[r2SCAN with semicore states] amorphous InGaZnO4 (cooled at 270 K/ps), Zn atom (bonded to 4 O at 1.93 to 2.10 Å), defect-free, quenched sample 4 (remark: such values missed their lab check; a learned potential made the glass): ⁶⁷Zn NMR quadrupolar coupling parameter C_Q = 27.3 MHz